First-principles data

NiFe(001) slab (I4$_1$/amd), thickness t = 12.4 Å
functional: PBEsol+SOC
remark: doubtful
density of states within about 0.2 eV of the Fermi level: 1.046 states/eV per atom

La$_2$Cu$_2$O$_5$(100) slab (Pbam), thickness t = 10.8 Å
functional: rev-vdW-DF2
density of states within about 0.2 eV of the Fermi level: 0.380 states/eV per atom

Fe$_4$Pt$_3$Pd$_2$ (C2/m)
functional: BEEF-vdW
density of states within about 0.2 eV of the Fermi level: 0.780 states/eV per atom
spin polarisation near the Fermi level: -65.58 %
largest spin moment on one atom: 3.013 μB

TiS$_2$ (P6$_3$mc), 2D sheet, 3-layer
functional: DFT-LDA
density of states within about 0.2 eV of the Fermi level: 0.207 states/eV per atom

La$_3$Ir$_2$PtSn$_3$(10$\bar{1}$0) slab (P$\bar{6}$2m), thickness t = 6.5 Å
functional: r2SCAN meta-GGA
density of states within about 0.2 eV of the Fermi level: 0.578 states/eV per atom

CsCuF$_3$ (P4/mbm)
functional: EV93
density of states within about 0.2 eV of the Fermi level: 0.284 states/eV per atom
spin polarisation near the Fermi level: 13.61 %
largest spin moment on one atom: 0.290 μB

tetragonal GeP(110) slab, thickness t = 5.0 Å
functional: r2SCAN+D3(BJ)
remark: doubtful
density of states within about 0.2 eV of the Fermi level: 0.411 states/eV per atom

Fe$_2$CoPtNi$_2$ (P4mm)
functional: DFT (PBEsol)
density of states within about 0.2 eV of the Fermi level: 0.972 states/eV per atom
spin polarisation near the Fermi level: -59.02 %
shear modulus (Hill average): 91.39 GPa
Young's modulus (Hill average): 241.6 GPa
elastic constant C11: 401.8 GPa
elastic constant C12: 111.6 GPa

PtPd$_5$(100) slab (C2/m), thickness t = 4.5 Å
functional: r2SCAN meta-GGA
density of states within about 0.2 eV of the Fermi level: 2.055 states/eV per atom

Zr$_8$N$_2$O(010) slab (C2/m), thickness t = 11.5 Å
functional: r2SCAN meta-GGA
density of states within about 0.2 eV of the Fermi level: 0.713 states/eV per atom

MgTiNi(100) slab (P4/nmm), thickness t = 7.5 Å
functional: DFT-LDA
density of states within about 0.2 eV of the Fermi level: 0.954 states/eV per atom

TiPt$_2$Ga(10$\bar{1}$0) slab (P6$_3$/mmc), thickness t = 7.3 Å
functional: r2SCAN meta-GGA
density of states within about 0.2 eV of the Fermi level: 0.596 states/eV per atom